First-principles data

Within MS2, a sheet of HfS2 (hafnium disulphide) (remark: without LO-TO splitting) is found to have a top zone-centre optical mode of 332 cm^-1.
Within rVV10, Se5Ta3Te3W (P3m1) is found to have an electronic density of states near the Fermi level (within about 0.4 eV) of 0.593 states/eV per atom.
FHfN (F-43m) was studied in PBEsol, where its electron effective mass m* equals 1.08 m_e.
Within rev-vdW-DF2, Al3B5N8 (Pmm2) is found to have an electron effective mass m* of 0.68 m_e.
Ga3NAs2 (I-4m2) was studied in r2SCAN, where its shear modulus (VRH average) equals 52.73 GPa, its VRH Young's modulus equals 133.1 GPa, its elastic tensor component C11 equals 182.5 GPa, its elastic tensor component C12 equals 39.01 GPa, its elastic tensor component C13 equals 66.81 GPa and its elastic tensor component C33 equals 132.9 GPa.
Within PBEsol, CoFeNiPd (Pmmm) (under biaxial strain of -3% in the (100) plane) is found to have a calculated energy gap of 0.0 eV.
Within SevenNet-l3i5 (machine-learned potential), cubic KBH4 (F-43m) (+2% uniaxial strain along [110]) is found to have a strain energy per atom of 0.275 meV atom⁻¹ and a uniaxial stress (tension positive) of 0.355 GPa.
SiW (Cmmm) was studied in PBEsol, where its bulk modulus equals 235 GPa.
Au2PdSbSn2 (P-4m2) (in the unit cell of Au2InSn2Sb) was studied in PBEsol, where its calculated energy gap equals 0.0 eV.
Within r2SCAN, IMgPV (P4/mmm) (remark: doubtful: it includes the strain energy of another functional's geometry) is found to have an E_form of -0.3 eV/atom.
Within GW (G₀W₀@PBEsol), ordered Sc0.5Ga0.5N (R-3m) (in the unit cell of ScInN2) is found to have a calculated energy gap of 2.6 eV.
Within PBEsol, SrMgHfZrO6 (Pmm2) is found to have an electron effective mass m* of 0.45 m_e.
Within PBEsol, N8VW7 (P3m1) (uniaxial strain ε = +1.5% along [0001]) is found to have a mean strain normal to the load axis of -0.472 %.
Cu2GaMnSe4 (I-4) (under biaxial strain of +1.6% in the (001) plane) was studied in PW91, where its electronic density of states near the Fermi level (within about 0.2 eV) equals 0.354 states/eV per atom, its spin polarization near E_F equals 99.13 % and its largest local spin magnetic moment μ_spin equals 3.852 Bohr magnetons.
N3TaW2 (R32) was studied in r2SCAN, where its electronic density of states near the Fermi level (within about 0.2 eV) equals 0.449 states/eV per atom.
S2SeSn2Te (P3m1) (under biaxial strain of -1% in the (0001) plane) was studied in PBE+D3(BJ), where its electronic density of states near the Fermi level (within about 0.2 eV) equals 0.244 states/eV per atom, its strain energy per atom equals 1.838 meV atom⁻¹ and its mean in-plane stress σ_∥ (positive = tensile) equals -1.120 GPa.